Simulation summary

Crystal; Space group; Case; Functional; Remark; Result
fluorinated anatase TiO2(101) surface holding 5.2 bridging and 5.2 terminal F per nm²; -; "O atom (bonded to H and C, and to Ti of the surface; donating an H bond to F) of intact adsorbed acetylacetone (enol), coverage 0.86 per nm²"; PBEsol ΔSCF on r²SCAN+rVV10 geometries; "not checked against measurements; a bond of the surface opens"; O 1s core-level shift (CLS) vs. O bonded to H and C in gas-phase Hacac 1.70 eV
clean Rh(111); -; "surface Rh atom (bonded to 9 Rh, and to O of the adsorbate; 0.1 Å above the adsorbate-free surface's top heavy atom; one of 2 alike) beside the adsorbed product of the step OMe* → H2C=O* + H* (earlier: OMe is adsorbed alone), coverage 1.01 per nm²"; PBEsol ΔSCF on r²SCAN+rVV10 geometries; the product may have lower forms; "Rh 3d5/2 core-level binding energy (CLBE, Fermi-level reference, aligned to one measured peak) 307.01 eV; Rh 3d5/2 BE shift from the substrate signal -0.20 eV"
amorphous SiO2 bearing 4.1 OH groups per square nanometer; -; "surface O atom (bonded to Si, and to Sn of the adsorbate; 0.3 Å below the adsorbate-free surface's top heavy atom; one of 2 alike) beside the adsorbed product of the step O-H* + O-SnBr3* → (O)2SnBr2* + HBr (earlier: SnBr4 binds at O-H and loses Br as HBr), coverage 0.69 per nm²"; HSE06 ΔSCF on r²SCAN+rVV10 geometries; "its lab check passed, but had no case like this; one small patch, and a learned potential made the glass; the surface is metastable, as it has a lower form; the product may have lower forms"; "O 1s binding energy (referenced to the vacuum level of the adsorbate-free surface, calibrated to one measured line) 537.66 eV; O 1s BE shift from the substrate signal -0.51 eV"
the reaction CH3OH* → CH3O* + H* on Ru(10-15) precovered with 8.9 CO per nm²; -; 1.35 nm² cell; optB88-vdW//rev-vdW-DF2; "the same calculation in rev-vdW-DF2 missed its lab check on clean surfaces' barriers; the layer rearranges into a higher form than its reference, and a lower one may exist; the search may have missed a lower arrangement of the layer; any barrier to entering the layer is left out"; transition-state energy referenced to the vapour-phase reactant -0.33 eV
bilayer of BiTeI (Te-Bi-I from the bottom) in AbC AcB stacking; -; sites lettered from the bottom, anions in capitals; HSE06-D3(BJ) on r²SCAN+rVV10 geometries; not checked against measurements; electrostatic potential of the top vacuum region relative to the bottom one -896.0 mV
hydroxylated monoclinic HfO2(-111) slab carrying 2.3 bridging and 2.3 terminal OH groups per square nanometer; -; "band of the bend of NH bonded to C and Hf (mixed with the symmetric Hf-O stretch of OH bonded to two Hf; skeletal bend at OH bonded to two Hf; the lower in wavenumber of 2 such; one mode per cell) at the reacting site after the step OH* + aniline → NHPh* + H2O, 1.3 nm² cell"; rev-vdW-DF2; "such values missed their lab check in r2SCAN+rVV10; the product may have lower forms; less sure, as it couples to atoms that were held"; ν̃_harm 446 1/cm
reaction C2H4* → 2 CH2* on Al/Cu-terminated θ-CuAl2(101); -; -; optB88-vdW//rev-vdW-DF2; not checked against measurements; reaction energy E_rxn, non-interacting separate adsorbates 0.36 eV
In-Ga-Zn oxide (amorphous, 2:1:3 metal atomic ratio); -; "In atom (bonded to 6 O; 3.78 Å from the defect) at an O vacancy (charge 0; the missing O was bonded to 1 Ga and 3 Zn; nearest metals Ga at 1.6 Å, Zn at 1.7 Å, Zn at 1.9 Å, Zn at 2.4 Å and Zn at 3.4 Å)"; LAK on r²SCAN geometries; "such values missed their lab check, which had only other elements; a learned potential made the glass"; ¹¹⁵In nuclear quadrupole coupling constant (C_Q) -321 MHz
the aqueous cleavage of the Si-O bond of SiF3-OPO(OH)2 (a cluster model of phosphosilicate glass) by water; -; 3 further explicit waters, in pure water, associative path; LC-ωPBE-D3(BJ)/SMD//B3LYP-D4; this method missed its lab check; ΔG(separated reactants → adduct Int2) at 25 °C -48.5 kJ/mol
ScF3(100) slab at its fivefold-coordinated site; -; reaction Sc* + F* + iPrOH(g) → Sc(OiPr)* + HF(g) at a top Sc atom (originally bonded to 5 F), 1.62 nm² cell; r²SCAN+rVV10; "not checked against measurements; includes a rearrangement of the surface"; energy of reaction for ligand uptake 0.24 eV
the third transition state in the aqueous cleavage of the W-O bond of WO2(OH)-OWO2OH (a cluster model of WO3) by H2PO4⁻; -; "3 further explicit waters, etchant at 1 mol/L, a path on which the metal first binds the new group; at this point: W-O breaks"; ωB97M-V/SMD//B3LYP-D4; -; "Wiberg index of the scissile W–O bond to the leaving group 0.07; partial charge on the central W from IAO population analysis 2.06 e; IAO atomic charge on the departing O atom -0.76 e"
reaction Ti(CH3CH(CH3)O)4(g) + 2 Al(N(CH3)2)3(g) → TiAl(s) + AlH(N(CH3)2)2(g) + 4 CH3CHCH2(g) + 4 HCN(g) + 4 CO(g) + 23/2 H2(g); -; -; rev-vdW-DF2; this method missed its lab check, putting depositions too far uphill; "reaction energy without zero-point or thermal corrections 23.82 eV; ΔG at 200 °C with each gas at 1 bar 5.67 eV; ΔG at 300 °C with each gas at 1 bar 2.58 eV; ΔG at 400 °C with each gas at 1 bar -0.51 eV"
reaction AlH3(N(CH3)3)* → AlH2(N(CH3)3)* + H* on Al-terminated RuAl(100) precovered with 5.6 Cl per nm²; -; 1.07 nm² cell; rev-vdW-DF2; the search may have missed a lower arrangement of the layer; "dTS(Al-H), breaking bond 2.51 angstrom; ν_imag of the transition state (magnitude, slab frozen) 614 1/cm; net Bader charge of the adsorbate at the transition state 0.03 e; E_ZPE(TS) − E_ZPE(IS) 0.00 eV"
the fourth transition state in the aqueous cleavage of the Si-O bond of Si(OH)F2-OH by water; -; "3 further explicit waters, in pure water, associative path; at this point: Si-O breaks"; ωB97M-V/SMD//B3LYP-D4; the vibrations don't confirm a saddle; "Wiberg index of the scissile Si–O bond to the leaving group 0.18; partial charge on the central Si from IAO population analysis 2.01 e; IAO atomic charge on the departing O atom -0.77 e"
H2O2-mediated oxidation of the SiGe model compound Ge(GeH3)(SiH3)2–H at the Ge–H bond in water; -; 3 further explicit waters, etchant at 1 mol/L, one-step oxidation; ωB97M-V/SMD//B3LYP-D4; this method missed its lab check; "Gibbs free energy of association of the separated reactants into the reactant complex at 25 °C 27.5 kJ/mol; Gibbs free energy of the product complex relative to the separated reactants at 25 °C -326.6 kJ/mol"
Ni2AuSn4; R-3m; (11-20) top surface, current in that plane and perpendicular to [1-100], single crystal with fully diffuse surfaces; r²SCAN + a Boltzmann size-effect model; "not checked against measurements; its bulk resistivity comes from a calculation that missed its lab check"; "square-wire resistivity at 295 K and 5 nm linewidth 95.3 uOhm cm; square-wire resistivity at 295 K and 10 nm linewidth 55.8 uOhm cm; square-wire resistivity at 295 K and 20 nm linewidth 36.2 uOhm cm"
Mn-doped 4H-SiC (P6₃mc, 3.0×10²¹ cm⁻³, 6.25% of Si sites substituted); -; periodic array of neutral dopants, site beside 4 C (quasi-cubic), at the undoped r2SCAN lattice, site symmetry 3m, no spin-orbit coupling; r²SCAN; "not checked against measurements; another form is close in energy, and other methods may prefer it"; "centre energy of the second-lowest minority-spin Mn d band in the conduction band relative to Ev 4.66 eV; E_bottom of the second-lowest minority-spin Mn d level in the CB measured from the VBM 3.77 eV; E_top of the second-lowest minority-spin Mn-d resonance in the conduction band, relative to the valence-band maximum 5.55 eV; occupancy of the second-lowest spin-minority Mn d band inside the conduction band 0.0 %; on-site Mn weight of the 2nd-lowest minority-spin Mn d state in the CB 34 %"
a-InGaZnO4 obtained at a quenching rate of 3 K ps⁻¹; -; "O atom (bonded to 1 In and 3 Zn; 3.63 Å from the defect) at an O vacancy (charge +2; the missing O was bonded to 1 Ga and 2 Zn; nearest metals Zn at 2.2 Å, Ga at 2.7 Å, Zn at 2.8 Å, Zn at 3.0 Å and Ga at 3.5 Å)"; LAK on r²SCAN geometries; "such values missed their lab check; a learned potential made the glass; includes a lasting rearrangement of the glass"; ¹⁷O quadrupole coupling C_Q (eQV_zz/h) 2.22 MHz
Zr(NMe2)4 adsorbed on bare wurtzite ZnO(10-10); -; coverage 0.54 per nm², intact; ωB97M-V//r²SCAN+rVV10; not checked against measurements; adsorption energy (negative if bound) -4.32 eV
MoOCl4 adsorbed on Si-terminated Mo3Si(110) precovered with 7.4 Cl per nm²; -; 1.35 nm² cell; optB88-vdW//rev-vdW-DF2; "the same calculation in rev-vdW-DF2 missed its lab check on clean surfaces; the layer rearranges into a higher form than its reference, and a lower one may exist"; adsorption energy E_ads (negative = bound) -1.29 eV
NiSi; Pnma; random distribution of Mo on the Ni sublattice, 3.1 per 100 lattice sites, or 6% of the Ni sites, atoms at rest, averaged over directions; LDA + Kubo-Greenwood on PBEsol geometries; a cell changed shape, which a film might not allow; "residual electrical resistivity 77.0 uOhm cm; ρ_res/c (c = defect concentration) 25 μΩ cm per % of sites"
reactant complex (RC) for the insertion reaction MoBr4 + SiCl2 → Mo(SiBrCl2)Br3 in the gas phase; -; triplet; ωB97X-D3(BJ); -; "entropy relative to the separated reactants at 298 K and 1 bar -156.4 J/(mol K); length of the extra molybdenum-chlorine bond connecting the two reaction partners 2.56 angstrom; Mayer bond order of the extra molybdenum–chlorine bond connecting the two reactant fragments 0.50; Hirshfeld charge of the first reactant fragment 0.05 e; Nα − Nβ on the first reactant fragment 1.95"
gas-phase proton-transfer reaction HfI4 + H2O2 → Hf(OOH)I3 + HI; -; -; CCSD(T)//ωB97X-D3(BJ); the same calculation in ωB97M-V missed its lab check on transition metals' reaction enthalpies; ΔHr(T = 298 K) -16.3 kJ/mol
zinc-blende SiGe; -; Cr_Si center, an ordered alloy, charge -1, spin 3/2, about C3v symmetry, nucleus: Si with 4 Ge at 2.40 Å, 7.85 Å from the atom with the most spin, mean of 6 alike; DD-PBE0 on HSE06 geometries; "may be spin-contaminated; the isotropic part lacks core polarization"; "²⁹Si isotropic hyperfine coupling constant 1.28 MHz; axial component b of the ²⁹Si hyperfine tensor (A∥ = a + 2b) 0.31 MHz"
corundum (Al2O3); -; Ge_Al–O_i pair, charge 0, spin 1/2, about C1 symmetry, nucleus: Ge with 6 O at 1.83 to 2.03 Å, part of the defect, 2.77 Å from the atom with the most spin; HSE06; this charge is never the stable one; "CQ(⁷³Ge) 32.0 MHz; EFG asymmetry parameter η 0.84; net spin within the atom's Voronoi cell -0.006 electrons; s-orbital spin population in the atom's PAW sphere -0.003 electrons; local p-channel spin population (PAW-sphere projection) -0.004 electrons; d-orbital spin population in the atom's PAW sphere -0.001 electrons"
CH2OH adsorbed on Mo(321) with an F precoverage of 10.8 nm⁻²; -; 1.11 nm² cell; rev-vdW-DF2; this method missed its lab check on clean surfaces; "formation energy w.r.t. CH4(g) + H2O(g) + H2(g) 1.38 eV; change in adsorbate binding energy from the clean surface (positive = weakened, negative = strengthened) 1.08 eV"
adsorbate-free β-Si3N4(0001); -; Ta atom (bonded to 4 N and H, and to N of the surface) of intact adsorbed Ta(NtBu)(NEt2)3, coverage 0.67 per nm²; r²SCAN ΔSCF on r²SCAN+rVV10 geometries; "its lab check passed, but had no case like this; the surface is metastable, as it has a lower form; its calibration, in a metal, may not carry over; less sure for a transition metal in a compound"; Ta 4f7/2 binding energy (referenced to the vacuum level of the adsorbate-free surface, calibrated to one measured line) 30.64 eV
cubic AlP; -; Li_Al center; DD-RSH-CAM; a charge may not be stable; "(0/−) level relative to the valence band maximum 0.81 eV; (0/−) level's depth below the conduction band minimum 1.68 eV; (−/2−) level relative to the valence band maximum 1.04 eV; (−/2−) level's depth below the conduction band minimum 1.45 eV"
oxidation of the Si-C linkage of Si(OH)F2-CH2SiH3 (a SiC or SiCO cluster model) by H2O2 and F⁻ anion in aqueous solution; -; 3 further explicit waters, etchant at 1 mol/L, its parts already together, an alternative to the lowest path found, multistep oxidation; PBE0-D3(BJ)/SMD//B3LYP-D4; this method missed its lab check; effective activation Gibbs energy at 25 °C (maximum rise above the lowest preceding minimum, reactants included) 105.6 kJ/mol
gaseous ZrCl3(dmae); -; name: trichloro(2-dimethylaminoethoxo)zirconium; ωB97M-V without VV10//ωB97X-D3(BJ); -; dipole moment μ 7.15 D
In-Ga-Zn oxide (amorphous, 2:3:1 metal atomic ratio); -; "O atom (bonded to 2 Ga and 1 Zn; 1.99 Å from the defect) at interstitial H (charge -1; as a hydroxyl; nearest metals Zn at 2.3 Å, Zn at 2.4 Å, Ga at 2.5 Å, Ga at 2.6 Å and Zn at 2.7 Å)"; LAK on r²SCAN geometries; "such values missed their lab check; a learned potential made the glass; metals trap two of the electrons, and in HSE06 such forms are almost never as stable as charge +1"; ¹⁷O quadrupole coupling C_Q (eQV_zz/h) 5.37 MHz
Ta2C; P-3m1; La on Ta's site; r²SCAN; -; "Bader charge on La 0.95 e; local magnetic moment on La 0 Bohr magnetons; relaxation volume 10.6 Å3; shortest lanthanum-carbon distance 2.45 angstrom; shortest lanthanum-tantalum distance 2.90 angstrom"